Simulation summary

According to HISS, YSi2 (P6/mmm) has an electronic DOS in a window of about ±0.4 eV centered on the Fermi energy of 0.452 states/eV per atom.